monoclinic FeSn(PO4)2 [No. 11], for T = 600 K
functional: r2SCAN+U
frequency at which the normalised accumulated lattice thermal conductivity for 100 nm crystallites reaches 50%: 63 cm^-1
frequency at which the normalised accumulated lattice thermal conductivity for 100 nm crystallites reaches 90%: 183 cm^-1

tetragonal In2AlP3 [No. 119]
functional: r²SCAN
mean on-site force constant Φ_ii of In: 149 N/m
mean on-site force constant Φ_ii of Al: 158 N/m
mean on-site force constant Φ_ii of P: 175 N/m